1. reaction Rh(acac)3(g) + 18 HCOOH(g) → Rh(s) + 33 CO(g) + 39/2 H2(g) + 9 H2O(g), acac: acetylacetonate: RPBE//rev-vdW-DF2 (remark: this method missed its lab check, putting depositions too far uphill) electronic reaction energy 31.61 eV, reaction free energy with each gas at 1 bar (200 °C) -3.29 eV, reaction free energy with each gas at 1 bar (300 °C) -9.31 eV, reaction free energy with each gas at 1 bar (400 °C) -15.34 eV
2. N on O's site in amorphous In-Ga-Zn oxide (In:Ga:Zn = 3:1:1), at an O site originally bonded to Zn at 1.91 Å, In at 2.02 Å, In at 2.03 Å, Fermi level at the conduction band minimum, against ½N2 and ½O2: HISS (remark: a learned potential made the glass; not checked against measurements, and a related check on crystals missed; one site in one model) formation energy (charge +1) 5.59 eV, formation energy (charge -1) 3.91 eV
3. the reaction Ti(cyclo[CCHCHCHCH])Cl3* → TiCl3* + cyclo[CCHCHCHCH]* on N/Ti-terminated TiN(100): RPBE//rev-vdW-DF2 (remark: close to its periodic image, so may depend on the cell's size) activation barrier from the adsorbed reactant 1.92 eV
4. the reaction AlH(CH3)2Br* → Al(CH3)2Br* + H* on Al-terminated γ-TiAl(110): harmonic transition-state theory on rev-vdW-DF2 (remark: this method missed its lab check on barriers; a bond is so stretched that an adsorbate may be little more than its pieces; the saddle has no imaginary mode on a rigid slab) log10 of the forward rate constant in s⁻¹ (200 °C) 12.1, log10 of the forward rate constant in s⁻¹ (300 °C) 12.2, log10 of the forward rate constant in s⁻¹ (400 °C) 12.2
5. short-circuited metal-ferroelectric-metal capacitor of P4mm PbTiO$_3$(001) with SrO-terminated SrIrO$_3$(001) as the metal, thickness 17 cation planes, terminated by TiO$_2$, SrIrO$_3$ in the cubic perovskite structure strained to match the ferroelectric, abrupt junctions, single-domain state: r²SCAN+rVV10 (remark: not checked against measurements; carriers spilled into the film in r2SCAN+rVV10, so barriers and fields reflect a pinned band edge, not the interface) out-of-plane polarization in the film's middle as a share of the bulk's 60 %
6. freestanding rutile-type TiO$_2$ (P42/mnm) nanosheet with (001) faces and a thickness of 10 cation layers, (2×2) surface cell of 84 Å², 4 H$_2$O adsorbed per side: LDA on r²SCAN+rVV10 geometries (remark: not checked against measurements; these methods wrongly put other TiO2 phases below rutile) energy relative to the bulk rutile (P42/mnm) phase and free H2O at 0 K 61.2 meV per cation
7. amorphous In-Ga-Zn-O (In:Ga:Zn = 2:1:3), O atom (bonded to 2 In and 2 Zn at 1.97 to 2.22 Å), melt-quench model no. 1, without defects: HSE06 on r²SCAN geometries (remark: such values missed their lab check; a learned potential made the glass) quadrupole coupling C_Q of ¹⁷O -2.57 MHz
8. oxygen atom at a regular site near the amorphous HfO$_2$/amorphous In$_3$GaZn$_2$O$_8$ interface, 3.4 Å into the amorphous HfO2 from interface 2, total charge +1, reaction: O-H → H on another O, sought towards the channel's middle: r2SCAN (remark: one path at one site in one model; not checked against measurements) forward barrier 0.25 eV
9. transition state for the gas-phase ligand-exchange reaction WOCl$_4$ + Al(CH$_3$)$_3$ → WO(CH$_3$)Cl$_3$ + Al(CH$_3$)$_2$Cl, spin multiplicity 1, reaction step 1/2: ωB97X-D3(BJ) W-Cl distance (bond that the reaction breaks) 2.45 Å, W-Cl Mayer bond order (bond that the reaction breaks) 0.64, Al-C distance (bond that the reaction breaks) 2.06 Å, Al-C Mayer bond order (bond that the reaction breaks) 0.69, W-C distance (bond that the reaction forms) 2.55 Å, W-C Mayer bond order (bond that the reaction forms) 0.42
10. a-Si$_3$N$_4$ with an areal density of 4.3 per nm² for NH$_2$ and 4.3 per nm² for NH, MoO2Cl2 adsorbed on a full inhibitor layer of CF3COOH (bound by CF3COOH + NH2* → C2O2F3* + NH3; 3.4 per nm²), surface cell area 1.16 nm²: transition-state theory on rev-vdW-DF2//r²SCAN+rVV10 (remark: not checked against measurements; one patch of a glass that a learned potential made; the slab has a lower form; with estimated vibrations) log10 of the rate constant of molecular desorption in s⁻¹ (250 °C) 12.7
11. SiMe3Cl adsorbed on α-quartz SiO2(0001) with 9.7 geminal silanols per nm², molecular adsorption, coverage 0.70 nm⁻²: HSE06-D3//r²SCAN+rVV10 (remark: the same calculation in r2SCAN+rVV10 missed its lab check) adsorption energy (negative if bound) -0.40 eV
12. clean W(110), reaction ZrCl4 → ZrCl3* + Cl* at a full inhibitor layer of (dimethylamino)trimethylsilane (bound by SiMe3(NMe2) → SiC5H14N* + ½ H2; 2.0 per nm²), less one molecule per cell,, 10 Pa gas pressure, 1.48 nm² cell: transition-state theory on rev-vdW-DF2//r²SCAN+rVV10 (remark: not checked against measurements; the product can fall back, so it assumes a further step that takes 1 s; with estimated vibrations) log10 of the net rate per site in s⁻¹, ignoring competing reactions (150 °C) -4.1, log10 of the net rate per site in s⁻¹, ignoring competing reactions (250 °C) -3.3, log10 of the net rate per site in s⁻¹, ignoring competing reactions (350 °C) -2.8
13. CH$_3$CH$_2$CHC* → CH$_3$CHCHC* + H* on Ni/Si-terminated NiSi(111): rev-vdW-DF2 (remark: this method missed its lab check) activation barrier from the adsorbed reactant 1.21 eV
14. cyclo[C(C(C)$_2$)CHCHC(CH$_2$)CHCH](ads) on Ru(0001): rev-vdW-DF2 (remark: this method missed its lab check) formation energy (against CH4(g) and H2(g)) 9.01 eV
15. ZnO (P63mc) with In on 6.25% of the Zn sites (2.6×10²¹ cm⁻³), periodic array of neutral dopants, at the undoped r2SCAN lattice, no spin-orbit coupling: HSE06 on r²SCAN geometries (remark: this method missed its lab check) calculated change in the band gap on doping (between the host-like band edges) -0.521 eV
16. decomposition of surface-bound MoOCl$_4$ to surface-bound MoOCl$_3$ and Cl on Mo(110) already carrying 5.3 Cl adatoms per nm², supercell area of 1.12 nm²: RPBE//rev-vdW-DF2 (remark: the layer rearranges into a higher form than its reference, and a lower one may exist; it may split as it lands) activation barrier from the adsorbed reactant 0.50 eV, reverse activation barrier from the separately adsorbed products 0.85 eV
17. the gas-phase dissociative ionization e⁻ + SiClBrI → SiClBr⁺ + I + 2 e⁻: PBE0-D3(BJ)//ωB97X-D3(BJ) (remark: not checked against measurements) thermochemical threshold energy at 0 K 10.92 eV
18. ZrO$_2$ in the tetragonal P42/nmc structure with La replacing 6.25% of the cations, charge-balanced by vacancies on 1.56% of the O sites, in-plane lattice fixed to the polar phase's (001) plane at 0% biaxial strain, most stable orientation of this phase, one Zr$_{30}$La$_2$O$_{63}$ special quasirandom structure: PBEsol (remark: not checked against measurements) shortest edge of the pseudocubic cell 5.076 Å, middle edge of the pseudocubic cell 5.103 Å, longest edge of the pseudocubic cell 5.284 Å
19. ZrO2 (space group P42/nmc), interstitial Co: HSE06 (remark: a lower state may be missing; this method missed its lab check on levels) zero phonon line (hole capture at charge +1) 3.35 eV, relaxation energy (hole capture at charge +1) 0.94 eV, mean phonon energy (hole capture at charge +1) 61 meV, lower bound on the Huang Rhys factor (hole capture at charge +1) 15.4, classical barrier to nonradiative capture (hole capture at charge +1) 1.53 eV, emission peak if radiative (hole capture at charge +1) 2.40 eV
20. amorphous In-Ga-Zn oxide (In:Ga:Zn = 1:3:2), O atom (bonded to 1 Ga and 2 Zn at 1.92 to 2.06 Å), defect-free, quenched sample 7: HSE06 on r²SCAN geometries (remark: such values missed their lab check; a learned potential made the glass) quadrupole coupling C_Q of ¹⁷O 3.68 MHz
21. gas-phase reaction Si(NHMe)(OMe)3 → SiH(OMe)3 + HN=CH2: PBE0-D3(BJ) (remark: not checked against measurements) activation enthalpy at 298 K (one step) 320.6 kJ/mol, activation entropy at 298 K and 1 bar (one step) -35 J/(mol K)
22. O⁻ + IrOI⁺ ion-pair channel of gas-phase IrO$_2$I under electron impact: ωB97M-V//ωB97X-D3(BJ) (remark: not checked against measurements; unsure, as CCSD(T) disagrees; a ground state's spin is unsure; spin-contaminated) thermochemical threshold energy at 0 K 12.83 eV
23. free-standing wz-GaN(10-10) (bulk space group P6_3mc, thickness of 8 cation layers), unpassivated: r²SCAN+rVV10 (remark: the same calculation in HSE06 missed its lab check; the k-mesh can miss a band edge) ionisation energy (from the bulk band edge, mean of both faces) 6.05 eV
24. B-doped layered hexagonal Al$_{0.75}$Sc$_{0.25}$N (8.33% of cation sites, layers held flat), cell and ions relaxed to zero stress, single Al$_{32}$Sc$_{12}$B$_4$N$_{48}$ SQS cell: PBEsol (remark: not checked against measurements) energy relative to the wurtzite phase 123.1 meV per formula unit